Simulation summary

Calculations on In (space group I4/mmm, #139) (bct, (011)[1$\bar{1}$1] shear, other stress components relaxed) with r²SCAN (remark: in r2SCAN the structure is unstable, or nearly so, even before it's strained) yield a strain energy at 1.4% shear strain of 0.1 meV/atom, a strain energy at 3.5% shear strain of 0.4 meV/atom, a strain energy at 5.2% shear strain of 1.0 meV/atom, a strain energy at 6.1% shear strain of 1.3 meV/atom, a strain energy at 7% shear strain of 1.6 meV/atom and a strain energy at 7.4% shear strain of 1.7 meV/atom.
Calculations on SiI$_3$N(C(CH$_3$)(NCH(CH$_3$)$_2$))(CH(CH$_3$)$_2$)* → SiI$_2$N(C(CH$_3$)(NCH(CH$_3$)$_2$))(CH(CH$_3$)$_2$)* + I* on Ni/Si-terminated NiSi(010) (axes b < a < c) with rev-vdW-DF2 (remark: not checked against measurements; the surface itself rearranges; a lower, chelated state may have been missed) yield a ΔE$_r$ (each adsorbed species calculated separately) of -2.28 eV.
Calculations on a Ca substitutional on Y in cubic Y$_2$O$_3$ (space group Ia$\bar{3}$, #206) (charge 0, spin 1/2, on the Y site with 6 O at a mean 2.28 Å, about C1 symmetry, nucleus: O with 3 Y at 2.24 to 2.28 Å and 1 Ca at 2.37 Å, 2.96 Å from the atom with the most spin) with HSE06 (remark: a lower, rearranged state exists) yield a Fermi contact hyperfine coupling a$_{iso}$ of ¹⁷O of -3.01 MHz, an anisotropic ¹⁷O hyperfine coupling constant b (A∥ = a + 2b) of -4.78 MHz, an electric quadrupole interaction constant eQV_zz/h of O-17 of 0.92 MHz, an EFG asymmetry parameter η of 0.86, a Voronoi spin population of the atom of 0.027 electrons and a site-projected net spin of s character (PAW sphere) of 0.001 electrons.
With r²SCAN, we obtain for the V_C–Cl complex in Ti$_2$CN (space group I4$_1$/amd, #141) (Cl next to 6 Ti, 5 N and 7 C, with one N shifted from its own site onto an C site) a minimum Cl-Ti distance of 2.37 angstrom, a minimum Cl-N distance of 3.00 angstrom, a minimum Cl-C distance of 3.02 angstrom and a distance from Cl to the nearest ideal N lattice site (vacant) of 0.02 angstrom.
Calculations on an added sulfur atom in amorphous Ti$_{35}$Si$_{22}$N$_{43}$ (single-cell value, strongest binding site, Ti neighbor distances 2.42/2.45/2.49/2.59 Å, w/o ZPE) with r²SCAN (remark: not checked against measurements; a site's energy may be too low, if the glass itself settled; a most stable site has a host atom moved to another place, and a lower one may have been missed; a learned potential made the glass) yield a dissolution energy per atom from gaseous triplet S$_2$ at the most stable site of -1.42 eV.
Calculations on an N atom (bonded to 5 Cu of the surface) of adsorbed atomic N on bare Cu(100) (coverage 0.99 per nm²) with r²SCAN ΔSCF on r²SCAN+rVV10 geometries (remark: not checked against measurements) yield a XPS chemical shift of N 1s vs. N bonded to 3 H in NH$_3$(g) (adsorbate-free surface work function added) of -4.62 eV, a nitrogen 1s chemical shift (initial-state part, relative to nitrogen bonded to 3 H in NH$_3$ vapour, after adding the work function of the surface without adsorbates) of 1.51 eV and a final-state (FS) term of the N 1s CLS (ref. N bound to 3 H in NH$_3$ gas, adsorbate-free surface WF added) of -6.13 eV.
With B3LYP-D4/C-PCM, we obtain for cleavage of the Si–O bond in Si(CH$_3$)(OH)$_2$-OSiH$_3$, a molecular model of low-k organosilicate glass, by the HF$_2$⁻ ion in water (no further explicit waters, etchant at 1 mol/L, associative path) (remark: this method missed its lab check; with so few waters the barrier may be far off) a ΔG at 25 °C from the lower to the upper of the two points defining the ωB97M-V barrier of 58.7 kJ mol⁻¹.
With HSE06, we obtain for P on S's site in free-standing monolayer WS2 (2H) under 2% biaxial compression (remark: depends on the cell's size; not checked against measurements) a formation energy when neutral (from black P and α-S) of 2.28 eV.
Calculations on Al/P co-doped tetragonal HfO$_2$ (P42/nmc) with 3.12% Al and 3.12% P on the cation sites (unstressed, disorder represented by a single Hf$_{30}$AlPO$_{64}$ quasirandom cell) with PBEsol (remark: the same calculation in r2SCAN+rVV10 missed its lab check; the tetragonal cell is distorted, and is tetragonal only on average) yield a direction-averaged clamped-strain static permittivity of 37.7, a lowest principal low-frequency permittivity at constant strain, electronic plus ionic of 22.0, an intermediate principal static dielectric constant at constant strain of 40.4 and a largest principal static ε$_r$ at constant strain of 50.6.
Calculations on the reaction Ni(acac)2(g) + 16 H2O(g) → Ni(s) + 10 CO2(g) + 23 H2(g) (acac: acetylacetonate) with optB88-vdW//rev-vdW-DF2 (remark: this method missed its lab check, putting depositions too far uphill) yield a ZPE-uncorrected reaction energy (electronic energies only) of 7.93 eV, a ΔG$_{rxn}$ (200 °C, each gas at 1 bar) of -4.74 eV, a ΔG$_{rxn}$ (300 °C, each gas at 1 bar) of -6.50 eV and a ΔG$_{rxn}$ (400 °C, each gas at 1 bar) of -8.33 eV.
Calculations on t-phase ZrO$_2$ (P42/nmc) doped with 6.25% La (cation-site basis) and 3.12% F (anion-site basis) (unstressed, disorder represented by a single Zr$_{30}$La$_2$O$_{62}$F$_2$ quasirandom cell) with r²SCAN+rVV10 (remark: this method missed its lab check) yield an energy above the polar orthorhombic phase (Pca2_1) of 17.5 meV per formula unit.
With LAK with a full core hole on r²SCAN geometries, we obtain for an O atom (neighbours Ga at 1.86 Å (which has 4 O), Ga at 1.90 Å (5 O), Ga at 2.02 Å (6 O)) in amorphous Ga$_2$O$_3$ (pristine, quenched model 8, 1 eV broadening, energies calibrated against the measured ZnO peak) (remark: not checked against measurements; a learned potential made the glass) a cross section at the 1st of 3 maxima in the O K-edge NEXAFS spectrum of 1.17 Mb, an O K-edge absorption cross section at the 2nd of 3 peaks of 1.13 Mb and a maximum cross-section of the 3rd of 3 peaks in the O K-edge absorption spectrum of 0.34 Mb.